| formula | space group | theory | avg. NN distance at the Rh site (12 neighbors) [Å] |
|---|---|---|---|
| V3IrRh2 | C2/m | r²SCAN | 2.674 |